SiH$_{4}$–graphene adsorption complex (freestanding sheet), coverage 0.77 per nm², intact
functional: r2SCAN+rVV10
shortest nonbonded distance from adsorbate Si to surface C: 3.43 Å
largest change in Si-H bond length on adsorption: 0.002 Å